- orthorhombic Sc₂HfCu₄Ge₄ [Immm]: DFT-r2SCAN number of 3d electrons per scandium atom in filled states 2.0, band center ε_3d − EF of occupied Sc states -2.51 eV, number of 5d electrons per hafnium atom in filled states 3.1, band center ε_5d − EF of occupied Hf states -2.82 eV, number of 3d electrons per copper atom in filled states 9.7, band center ε_3d − EF of occupied Cu states -3.90 eV
- orthorhombic La₂WN₄ [Fddd]: DFT-r2SCAN ratio of bulk to shear moduli (K/G) 3.24, compressional wave velocity 4.83 km/s, shear-wave speed cs 2.26 km/s, vm 2.54 km/s, Debye temperature 294 K, amorphous limit of the lattice thermal conductivity 0.78 W/m-K
- tetragonal SrAgSeF [P4/nmm]: DFT-r2SCAN average Bader volume per Ag atom 19.4 Å^3, average Bader volume per Sr atom 17.5 Å^3, average Bader volume per Se atom 29.7 Å^3, average Bader volume per F atom 14.1 Å^3
- hexagonal SbCl₅ [P6₃/mmc]: r2SCAN+rVV10 shifted to the HSE06 gap direct absorption edge (α = 1 μm⁻¹) 3.37 eV, theoretical absorption onset relative to the band gap 0.51 eV, direct absorption edge (α = 10 μm⁻¹) 4.14 eV, α_direct at λ = 589 nm 0.00 per μm, limiting efficiency of a 0.5-micrometre-thick solar cell based on the direct absorption spectrum 1.7 %